Computed values

r2SCAN+rVV10 run on one Ru atom adsorbed on the Cu(110) slab with an applied equibiaxial tensile strain of 1.5% (remark: the adatom is metastable, as it's lower once it enters or rearranges the surface) finished: energy change on exchange with a surface atom = -0.234 eV
RPBE run on single Ru adatom on the Co_0.75Sb_0.25 top layer of Co(0001) (remark: the adatom is metastable, as it's lower once it enters or rearranges the surface; the added element's arrangement is assumed) finished: energy change on exchange with a surface atom = -1.643 eV